Formula; Symmetry; Theory; Field gradient Vzz (Cr) [×10²¹ V/m²]; Field gradient's asymmetry (Cr); Quadrupole coupling size (Cr) [MHz]; Highest NQR line (Cr) [MHz]; Field gradient Vzz (S) [×10²¹ V/m²]; Field gradient's asymmetry (S)
AuCrS₂; R3̄m; r²SCAN; 1.45; 0.00; 5.25; 2.62; 5.72; 0.00